DFT results

compound & symmetry & theory & bulk modulus B_0 [GPa] \\
\hline
Ni5Ru3 & Amm2 & MACE-MPA-0 (machine-learned potential) & 236 \\